Q: What does r²SCAN+rVV10 give for the reaction Hf(NEtMe)4 → Hf(NEtMe)3* + NEtMe* (Hf(NEtMe)4 = tetrakis(ethylmethylamido)hafnium) on O-precovered W(110) (θ = 0.5 ML, threefold hollows, 2×1 structure) (supercell area of 1.13 nm²) (remark: crowded by its periodic images)?
A: The Bader charge of the reacting W atom at the transition state is 0.57 e, the Bader charge of the reacting Hf atom at the transition state is 2.49 e and the Bader charge of the reacting N atom at the transition state is -1.21 e.